First-principles data

When Cl on O's site next to a vacancy of O in monoclinic ZrO2 (space group P21/c) (charge 0, spin 1/2, on the O site with 3 Zr at a mean 2.09 Å and the O site with 3 Zr at a mean 2.09 Å, about C1 symmetry, nucleus: O with 4 Zr at 2.14 to 2.27 Å, 3.78 Å from the atom with the most spin) is calculated with PBEsol on HSE06 geometries, the Fermi contact hyperfine coupling a_iso of ¹⁷O is -0.23 MHz, the ¹⁷O dipolar hyperfine coupling T (A∥ = a_iso + 2T) is -2.37 MHz, the oxygen-17 quadrupole coupling constant (QCC) is -0.45 MHz and the atomic spin population (Voronoi partitioning) is 0.029 electrons.
When a Ga atom (neighbours O at 1.86, 1.87 and 1.90 Å; H at 1.57 Å; nearest metal Zn at 2.99 Å; 1.57 Å from the defect) at an O vacancy holding two H (charge +2; as one H on metal and a hydroxyl; the missing O was bonded to 2 Ga and 1 Zn; nearest metals Ga at 1.6 Å, Zn at 2.7 Å, Ga at 2.8 Å, Ga at 2.8 Å and Ga at 3.1 Å) in amorphous indium gallium zinc oxide with an atomic ratio of In:Ga:Zn = 1:2:1 is calculated with LAK on r2SCAN geometries (remark: such values missed their lab check; a learned potential made the glass), the gallium-71 quadrupolar coupling C_Q is 27.9 MHz and the asymmetry parameter of the nuclear quadrupole interaction is 0.76.
We ran PBEsol on r2SCAN geometries on vacancy-mediated migration of Be in molybdenum monophosphide (space group No. 187) (on P's site, paired with a vacancy of P) (remark: not checked against measurements) and found that its solute–vacancy binding energy (positive = attractive) is -0.08 eV.
When a Ge dangling bond (backed by two Si and one Ge) with P in place of the Ge near the interface of SiO2 on relaxed Si0.25Ge0.75(001) (1.4 Å into the Si0.25Ge0.75 from interface 1) is calculated with HSE (remark: one site in one model; shallow levels aren't counted), the thermodynamically stable charge state for all Fermi levels in the Si₀.₂₅Ge₀.₇₅ gap is 0.00 e.
We ran r2SCAN-D4//rev-vdW-DF2 on solid Fe(C10H12O)(CO)3 (C10H12O has SMILES CC(=O)C=CC1=CCCC=C1) (molecular crystal, space group P21/c, 4 formula units per primitive cell) (remark: the same calculation in rev-vdW-DF2 missed its lab check on differences between like compounds) and found that its static energy of sublimation ΔE_sub, phonons and molecular vibrations excluded is 110.3 kJ mol⁻¹, its molar enthalpy of sublimation at T = 298 K is 104.7 kJ mol⁻¹ and its D4 vdW part of the vibrationless sublimation energy is 61.6 kJ mol⁻¹.
When an ordered monolayer of the phosphonic acid C8H19O3P (R-PO(OH)2 → RPO3H* + ½ H2, R = octyl) on clean (110) facet of RuAl is calculated with rev-vdW-DF2 (remark: not checked against measurements; r2SCAN+rVV10's magnetism here may be an artefact; a small difference, which magnifies errors), the reaction energy per additional molecule as coverage goes from 3.19 to 3.99 nm⁻² (negative if favourable) is -2.3 eV.
When the reaction cyclo[CCHCHCHCH]* → cyclo[CCCHCHCH]* + H* on Si-terminated PtSi(011) (axes b < a < c) precovered with 12.7 Pt per nm² (1.58 nm² cell) is calculated with RPBE//rev-vdW-DF2 (remark: the layer has a lower arrangement that the search missed; the surface itself rearranges; counts from the reactant's rearranged layer; the top may be too high, as its layer is in a higher form than the reactant's; the layer is metastable), the change in apparent activation energy relative to the clean surface, both measured from the gas phase is 0.42 eV.
When a C-on-N substitution paired with a Be-on-B substitution (C_N–Be_B) in hexagonal boron nitride (at the measured lattice, charge 0, spin 1, about C2v symmetry, nucleus: C with 2 B at 1.50 Å and 1 Be at 1.76 Å, part of the defect and with the most spin) is calculated with PBEsol on HSE06 geometries (remark: the ground state is unsure), the isotropic ¹³C hyperfine coupling constant is 26.0 MHz, the dipolar ¹³C hyperfine coupling constant T (A∥ = a_iso + 2T) is -29.1 MHz and the atomic spin population (Voronoi partitioning) is 1.112 electrons.
We ran RPBE//rev-vdW-DF2 on CO₂_ads on rhodium (100) (remark: the same calculation in rev-vdW-DF2 missed its lab check) and found that its Ead (negative = bound) is 0.47 eV and its energy of formation from H₂O(g), CH₄(g) and H₂(g) is 2.49 eV.
We ran r2SCAN-D4//ωB97X-D3(BJ) on the gas-phase oxidative addition of GeH₄ to Pt(CH₂CHCH₂)₂ to form PtH(CH₂CHCH₂)₂(GeH₃) (remark: the same calculation in ωB97M-V missed its lab check on transition metals' reaction enthalpies) and found that its ΔH_rxn at 298 K is -22.2 kJ mol⁻¹.
We ran transition-state theory on r2SCAN+rVV10 on a single Ta adatom at an A step (with a square microfacet) of Os(0001) (remark: this method missed its lab check on barriers) and found that its per-path rate constant for interlayer hopping down the step at 25 °C is 8.1e-10 s⁻¹, its per-path rate constant for interlayer hopping down the step at 100 °C is 1.7e-05 s⁻¹, its per-path rate constant for interlayer hopping down the step at 250 °C is 1.4 s⁻¹ and its per-path rate constant for interlayer hopping down the step at 400 °C is 760 s⁻¹.
We ran HSE06-D3(BJ) on r2SCAN+rVV10 geometries on a bilayer of H-WSeTe (Te-W-Se from the bottom) on H-WSeTe (Se-W-Te from the bottom) in AbA CbC stacking (sites lettered from the bottom, anions in capitals) (remark: not checked against measurements; sensitive to the layer spacing, which this method didn't relax) and found that its relative stacking energy (AbA BaB set to zero) is 90.64 meV per unit cell.